Calculated properties

In3P2Sb (I-4m2), (100) facet, 4.3-Å-thick slab; LDA; ionization potential: 4.9 eV
orthorhombic BaCl2 (Pnma), (010) surface, 7.0 Å film; PBE0@PBE; ionization potential: 8.5 eV
Ge2SeTe (Cm), (010) surface, 8.1 Å film; r2SCAN; ionization potential: 5.1 eV
Bi4Sb4Se3STe8, sheet; HSEsol (remark: doubtful); ionization potential: 5.3 eV